DFT results

## tetragonal Ir2AuGa2 (space group P4/mbm, no. 127)
r²SCAN results
n(Ir 5d) per atom summed over filled states: 8.1
centre of gravity of the occupied Ir 5d states with respect to the Fermi energy: -2.72 eV
n(Au 5d) per atom summed over filled states: 9.6
centre of gravity of the occupied Au 5d states with respect to the Fermi energy: -4.20 eV
n(Ga 4s) per atom summed over filled states: 1.1
centre of gravity of the occupied Ga 4s states with respect to the Fermi energy: -7.36 eV

## monoclinic Sr6CaMn4O13 (space group P2_1, no. 4)
r2SCAN+U results
E(VB) − E(VB−1) in the spin channel of the valence-band maximum: 0.06 eV

## orthorhombic SrMg5Ni2 (space group Immm, no. 71)
r²SCAN results
distance between the nearest magnesium and nickel atoms: 2.53 Å
distance between the nearest strontium and nickel atoms: 3.34 Å

## trigonal La3Bi2Se (space group P-3m1, no. 164)
r2SCAN+rVV10 results
compression modulus: 59 GPa

## hexagonal Y7Ir3 (space group P6_3mc, no. 186)
r²SCAN results
L* value: 74
a* value: 6
b* coordinate in CIELAB colour space: -2
CIELAB chroma: 6

## K4Np3VS8 (space group R-3m)
r2SCAN+rVV10 results
spin polarization of the current: 100 %

## rhombohedral Sn3GeTe4 (space group R3m, no. 160)
r2SCAN+rVV10 shifted to the HSE06 gap results
calculated onset energy in excess of the band gap E_g: 0.20 eV
photon energy hν at the 10 per micron onset of direct absorption: 0.95 eV
direct contribution to the absorption coefficient at 589 nm: 130 per μm
theoretical maximum power conversion efficiency of a 0.5 μm thick solar cell from direct absorption: 6.2 %

## Mn2ZrSnO6 (space group R3)
r2SCAN+U results
electric field gradient (EFG) V_zz at zirconium nuclei: 1.70 ×10²¹ V/m²
η of the EFG at Zr: 0.00
size of the Zr NMR quadrupolar coupling C_Q: 7.25 MHz
highest nuclear quadrupole resonance frequency of zirconium: 2.17 MHz
electric field gradient (EFG) V_zz at tin nuclei: 1.55 ×10²¹ V/m²
η of the EFG at Sn: 0.00